Simulation summary

Formula; Symmetry; System; Method; Remark; Result
AlN; -; aluminum monovacancy neighboring hafnium replacing aluminum (VAl–HfAl), charge -1, spin 1/2, about C1 symmetry, nucleus: Hf with 5 N at 1.93 to 2.54 Å, part of the defect, 4.3 Å from the atom with the most spin; r2SCAN on HSE06 geometries; -; ∫(ρ↑ − ρ↓) dV over the atom's Voronoi cell 0.001 electrons
the aqueous oxidation of the Si-Si bond of Si(OH)3-Si(SiH3)2GeH3 (a cluster model of SiGe) by peracetic acid; -; 3 further explicit waters, etchant at 1 mol/L, multistep oxidation; B3LYP-D4/C-PCM; this method missed its lab check; increase in Gibbs energy at 25 °C across the pair of points setting the barrier in ωB97M-V 68.0 kJ mol⁻¹
A-La2O3; -; titanium replacing lanthanum (TiLa), total magnetic moment 1 μB for q = 0 and 0 μB for q = -1, metastable configuration at q = -1; HSE; "a lower electronic state was found; the host also self-traps holes; such energies were too low in their lab check"; Eem for hole capture at q = -1 (vertical, if radiative) 3.93 eV
beta-Ga2O3; C2/m, no. 12; hydrogen interstitial neighboring lithium replacing gallium (H_{i}–Li_{Ga}), charge +1, spin 1, on the Ga site with 4 O at a mean 1.84 Å, about Cs symmetry, nucleus: Ga with 4 O at 1.82 to 1.85 Å, 3.25 Å from the atom with the most spin; HSE; the isotropic part lacks core polarization; "gallium-69 hyperfine parameter along the principal axis of weakest coupling -20.0 MHz; intermediate-magnitude principal value of the ⁶⁹Ga hyperfine tensor -21.2 MHz; ⁶⁹Ga principal hyperfine coupling constant (largest in magnitude) -21.4 MHz"
the gas-phase dissociative electron attachment e⁻ + P(NCO)3 → P(NCO)2⁻ + NCO; -; -; CCSD(T)//ωB97X-D3(BJ); not checked against measurements; thermochemical threshold at 0 K 1.87 eV
amorphous Ga-Zn oxide (Ga:Zn = 1:5); -; "Zn atom (bonded to 4 O; 2.95 Å from the defect) at interstitial H (charge -1; as H on metal; nearest metals Zn at 1.6 Å, Zn at 1.7 Å, Zn at 2.5 Å, Zn at 3.0 Å and Ga at 3.0 Å)"; r²SCAN; "such values missed their lab check; a learned potential made the glass; usually not the lowest form at this charge; includes a lasting rearrangement of the glass"; "electric quadrupole interaction constant C_Q(⁶⁷Zn) -29.9 MHz; EFG asymmetry parameter η 0.23"
the aqueous cleavage of the Si-N bond of Si(OSiH3)2(NH2)-NHSiH3 (a cluster model of silicon oxynitride) by H3PO4 with H3O⁺; -; 3 further explicit waters, etchant at 1 mol/L, its parts already together, associative path; B3LYP-D4/C-PCM; "this method missed its lab check; probably overstates the barrier, as another protonated group would leave first; ωB97M-V's Si-N barriers are far below those from measured etch rates"; increase in Gibbs energy at 25 °C across the pair of points setting the barrier in ωB97M-V 21.0 kJ mol⁻¹
adsorbate-free Ti(0001) surface; -; ordered monolayer of the thiol C18H38S (R-SH → RS* + ½ H2, R = octadecyl), grafting density 4.49 molecules/nm², 1 per simulation cell; r2SCAN+rVV10 on rev-vdW-DF2 geometries; "not checked against measurements; r2SCAN+rVV10's magnetism here may be an artefact"; bare-substrate work function 4.62 eV
InP; -; nitrogen replacing phosphorus neighboring magnesium replacing indium (NP–MgIn), most stable configuration of each charge state; HSE; -; "lowest principal value of the defect elastic dipole, q = -1, Fermi energy at the valence-band maximum (expansion positive) -13.1 eV; middle principal elastic dipole moment at charge -1, Fermi level at VBM (sign convention: positive expands the crystal) -13.1 eV; maximum principal elastic dipole, charge -1, EF − E_VBM = 0 (positive for expansion) -12.5 eV"
V_O + H near the Si4O5N2/Si(001) interface; -; 0.6 Å on the silicon side of interface no. 2; HSE; one site in one model; "net spin moment, q = -1 0.00 μ_B; d_min of the H atom (bond to Si, q = -1) 1.494 Å; q_IAO(H), charge state -1 -0.18 e"
the gas-phase oxidative addition Ir(hfac)(CO)2 + CH4 → IrH(hfac)(CH3)(CO)2; -; hfac: hexafluoroacetylacetonate; PBE0-D3(BJ)//ωB97X-D3(BJ); the same calculation in ωB97M-V missed its lab check on transition metals' reaction enthalpies; ΔH_rxn at 298 K 49.1 kJ mol⁻¹
Al; Fm-3m, no. 225; iridium atoms randomly occupying aluminum lattice sites, 2.9 defects per 100 lattice sites; r2SCAN on PBEsol geometries; -; density of states at the Fermi level 0.35 states/(eV atom)
HfZrO4; Pc, no. 7; lanthanum replacing hafnium neighboring carbon replacing oxygen (LaHf–CO), chemically ordered alloy, most stable configuration at every charge state; HSE; "the pair may not be bound; not checked against measurements"; "change in defect formation energy at -1.5% volumetric strain under hydrostatic deformation, charge state -3, Fermi level at the VBM 517 meV; change in defect formation energy at +1.5% volumetric strain under hydrostatic deformation, charge state -3, Fermi level at the VBM -486 meV; formation enthalpy change of the defect in charge state -3 with -2% equibiaxial strain in the (001) plane, Fermi energy at the valence-band edge 838 meV; formation enthalpy change of the defect in charge state -3 with +2% equibiaxial strain in the (001) plane, Fermi energy at the valence-band edge -772 meV; formation energy relative to the unstrained crystal at -1% strain under [100] uniaxial stress, charge -3, Fermi energy at the valence band edge 52 meV; formation energy relative to the unstrained crystal at +1% strain under [100] uniaxial stress, charge -3, Fermi energy at the valence band edge -51 meV"
palladium at the coincidence-lattice interface of molybdenum (110) with the (0001) face of β-phase Si3N4; -; solute occupying the most compressed Mo site, one per 1.05 nm², surface cells matched 15:2, rotated by 19.5°, Si3N4 strained 3.6% and 1.5%; r²SCAN; "not checked against measurements; an idealized interface, with no sites tried inside the Si3N4"; energy of the segregated solute minus that of the solute on a substitutional site in bulk Mo -0.05 eV
bare (100) facet of NiO; -; "etch step *OH + *OH → *O + H2O(g) (H2O forming from OH and a neighbouring OH; once the site has reacted with 2 HBr), 1.38 nm² surface cell"; rev-vdW-DF2//r2SCAN+rVV10; "not checked against measurements; includes a rearrangement after desorption; no Hubbard U; other bonds change too"; desorption energy of the gaseous reaction product -0.33 eV
(10-14)-oriented NiCl2 surface; -; ligand transfer Cl* + Zn(CH3)2 → CH3* + ZnCl(CH3), which hands CH3 to a top Ni atom (originally bonded to 5 Cl), 1.44 nm² surface cell; RPBE//r2SCAN+rVV10; "not checked against measurements; its electronic state is in doubt; the product has a lower form"; E_rxn, isolated reactants to isolated products 0.29 eV
zincblende SiC; -; copper replacing carbon (CuC), charge q = 0, 2S = 3, n_def = 1×10²⁰ cm⁻³; PBEsol (partly with r2SCAN force constants) + T-matrix and Boltzmann transport; "the same calculation in r2SCAN missed its lab check; leaves out scattering by the defect's spin or reorientation; may not be converged in the phonon mesh; from a small supercell, whose images affect the defect strongly"; "κ_lat(200 K) 256 W/m·K; κ_lat(400 K) 150 W/m·K; κ_lat(600 K) 109 W/m·K"
FE HfO2(111) (Pca2_1) between (111)-oriented chromium plates with no voltage across them; -; film thickness 6 cation planes, BCC Cr electrodes strained to the film, sharp interfaces, single domain, cubic fluorite reference for P; r2SCAN+rVV10; "not checked against measurements; the electrode is strained by up to 5.6%"; "zero-field out-of-plane polarisation of the structure at the film centre, referenced to the cubic fluorite phase 37.8 μC/cm2; εzz at the film center (relative to bulk at the same in-plane lattice) -0.1 %"
(V_O + 2H) defect near the interface of HfO2 with the GaN(0001) substrate; -; 0.8 Å into amorphous HfO2 from interface 1 (Ga face, (0001), of GaN); HSE; "one site in one model; includes a wider rearrangement of the stack; a lower structure may be missing; not checked against measurements"; "−ΔE for the capture of 2 free H atoms, with q = +2 before and after capture 6.01 eV; binding energy of 2 H atoms with respect to free atoms, positive for bound, Fermi level at the middle of the GaN band gap 6.01 eV"
zinc-blende SiGe; F-43m; Co on Si's site, an ordered alloy, charge -2, spin 3/2, about Td symmetry, nucleus: Ge with 4 Si at 2.39 to 2.41 Å, 6.05 Å from the atom with the most spin, mean of 12 alike; r2SCAN on HSE06 geometries; the isotropic part lacks core polarization; "isotropic component of the germanium-73 hyperfine tensor -2.78 MHz; anisotropic ⁷³Ge hyperfine coupling constant b (A∥ = a + 2b) -0.26 MHz"
amorphous In-Zn oxide (In:Zn = 2:1); -; "O atom (neighbours In at 2.05 Å (which has 5 O), In at 2.13 Å (4 O), In at 2.19 Å (5 O); 3.24 Å from the defect) at an O vacancy (charge 0; the missing O was bonded to 3 In and 1 Zn; nearest metals In at 2.0 Å, In at 2.1 Å, In at 2.5 Å, Zn at 2.8 Å and In at 3.0 Å), 1 eV broadening, energy scale calibrated to ZnO's measured peak"; r2SCAN with a full core hole; "not checked against measurements; a learned potential made the glass; it may ionize in a larger cell"; "absolute height of the 1st of 2 peaks in the oxygen K-edge absorption spectrum 0.61 Mb; X-ray absorption cross-section σ at the 2nd of 2 O K-edge peaks 1.06 Mb"
Ti2AlN; P6_3/mmc, no. 194; C bound to the Al vacancy, C coordinated by 3 Ti and 2 Al; r²SCAN; -; "QTAIM atomic charge q(C) -2.17 e; QTAIM atomic basin volume of C 18.8 Å³"
bare In0.5Ga0.5As(110); -; "surface As atom (bonded to Ga and In, and to N of the adsorbate; 1.2 Å above the adsorbate-free surface's top heavy atom) beside reacted NF3 (split into F2N (on As) and F (on Ga and In)), coverage 0.69 per nm²"; r2SCAN ΔSCF on r2SCAN+rVV10 geometries; "its lab check passed, but had no case like this; the alloy is an ordered stand-in; other products may be lower"; "As 3d5/2 core-level shift with respect to the substrate line 0.55 eV; initial-state contribution to the substrate-referenced arsenic 3d5/2 binding-energy shift 0.18 eV; ΔBE_final(As 3d5/2) vs. substrate peak 0.37 eV"
Al2O3 on GaN(0001); -; "O atom (bonded to 4 Ga at 1.97 to 2.14 Å; 0.2 Å from the defect's centre; 1.6 Å into the GaN from the interface at the Ga face (0001) of GaN) at an N vacancy (charge +3; 1.5 Å into the GaN from the interface at the Ga face (0001) of GaN) in a stack"; HSE; "one small model of the interface; the glass has partly ordered; includes a wider rearrangement of the stack; atoms move off their sites"; q_O (IAO, ground state) -0.70 e